Computed values

Q: What does r²SCAN give for cubic Ba2InNbO6 in Fm-3m?
A: The rms displacement along one axis at 298 K (Ba) is 0.082 Å, the rms displacement along one axis at 298 K (In) is 0.056 Å, the rms displacement along one axis at 298 K (Nb) is 0.055 Å and the rms displacement along one axis at 298 K (O) is 0.094 Å.